DFT results

When the reaction O-SiH2I* + H2O → O-SiH2(OH)* + HI (co-reactant's ligand exchange; following O-H* + SiH2I2 → O-SiH2I* + HI; the grafted Si is bonded to one O of the surface) on amorphous SiO2 with 4.1 OH per nm² (1.45 nm² cell) is calculated with r2SCAN+rVV10 (remark: one patch of a glass that a learned potential made), the ΔE_ZPE of the intrinsic activation barrier (adsorbed state → TS) is 0.02 eV, the ZPE(TS) − ZPE(separated reactants) is 0.12 eV, the ZPE correction to the adsorption energy of the unreacted adsorbed state is 0.10 eV and the zero-point energy correction to the reaction energy from the separated reactants to the separated products is -0.03 eV.
When the etch step (*Si)(*SiH)2SiF + H2O(g) → (*SiH)2SiF(OH) + *SiH (H2O breaking the Si-Si back bond) on slab of Si(110) whose top-layer atoms are each capped with one H (1.25 nm² surface cell) is calculated with r2SCAN+rVV10, the vibrational zero-point correction to ΔE‡ with respect to the pre-reaction adsorption complex is -0.01 eV, the ΔZPE (separated reactants → TS) is 0.04 eV, the zero-point energy correction to the adsorption energy prior to reaction is 0.05 eV and the zero-point term in the energy of reaction, referenced to the separated reactants is 0.00 eV.
We ran r2SCAN+rVV10 on the reaction SiH4(g) + H* → SiH3* + H2(g) (exchange with a surface group; the two bonds swap partners) at a surface Ge atom next to Si on (2×1) phase of H-covered Si(001) (2.36 nm² surface cell) and found that its ΔE_ZPE of the intrinsic activation barrier (adsorbed state → TS) is -0.06 eV, its ZPE(TS) − ZPE(separated reactants) is -0.02 eV, its ZPE correction to the adsorption energy of the unreacted adsorbed state is 0.04 eV and its zero-point energy correction to the reaction energy from the separated reactants to the separated products is -0.09 eV.
We ran r2SCAN+rVV10 on the reaction SiH3* + H* → SiH2* + H2(g) (elimination from an adsorbed fragment; the group's H leaves with the other site's H) at an atom of a step's edge and the lower terrace's nearest (Si-SiH3 and C-H) on otherwise H-covered 4H-SiC(000-1) with bilayer steps (2.62 nm² cell) and found that its ΔE_ZPE of activation is -0.11 eV and its zero-point vibrational contribution to the energy of reaction to the separated products is -0.20 eV.
When the etch step *MoCl4 + *Cl → MoCl5(g) (the Mo is an adatom, and takes Cl from the terrace) on Mo(110) + 5.4 Cl nm⁻² (terrace) (1.12 nm² surface cell) is calculated with r2SCAN+rVV10, the ZPE correction to E_a is -0.01 eV.
When the etch step (*Ge)2(*GeH)GeH + NH3(g) → (*Ge)(*GeH)GeH(NH2) + *GeH (NH3 breaking the Ge-Ge back bond) on Ge(100)-(2×1), with one H on each dimer atom (1.28 nm² cell) is calculated with r2SCAN+rVV10, the vibrational zero-point correction to ΔE‡ with respect to the pre-reaction adsorption complex is -0.12 eV, the ΔZPE (separated reactants → TS) is -0.08 eV, the zero-point energy correction to the adsorption energy prior to reaction is 0.04 eV and the zero-point term in the energy of reaction, referenced to the separated reactants is -0.03 eV.
We ran r2SCAN+rVV10 on the etch step (*N)SiF3 + HF(g) → *NH + SiF4(g) (HF breaking the last Si-N back bond; once the site has reacted with 2 HF) on OH/NH-terminated β-Si3N4(0001) (6.0 OH/nm², 6.0 NH/nm²) (1.50 nm² surface cell) (remark: the reference surface relaxed to a lower form; the surface is metastable, as it has a lower form) and found that its vibrational zero-point correction to ΔE‡ with respect to the pre-reaction adsorption complex is -0.01 eV, its ΔZPE (separated reactants → TS) is 0.08 eV, its zero-point energy correction to the adsorption energy prior to reaction is 0.08 eV and its zero-point energy correction to the reaction energy from separated reactants to separated products is 0.08 eV.
We ran r2SCAN+rVV10 on the reaction SiH2* → SiH* + H* (further dissociation; following SiH4 → SiH3* + H* and then SiH3* → SiH2* + H*; the grafted Si is bonded to three Ru of the surface) on adsorbate-free Ru(0001) (1.01 nm² surface cell) (remark: a ligand had already left the adsorbed group, unlike in the equation; the saddle may be that of another motion; the starting fragment isn't quite the equation's) and found that its ΔE_ZPE of activation is -0.05 eV.
When the ligand transfer F* + AlCl(CH3)2 → Cl* + AlF(CH3)2, which hands Cl to a top Zr atom (originally bonded to 6 F; already with 1 Cl in place of as many F) on β-ZrF4(100) (1.54 nm² cell) is calculated with r2SCAN+rVV10, the change in zero-point energy from the adsorbed state to the transition state is 0.00 eV, the ΔZPE of the transition state relative to the separated reactants is 0.06 eV, the ZPE correction to the adsorption energy before reaction is 0.07 eV and the zero-point energy correction to the reaction energy, from separated reactants to separated products is 0.00 eV.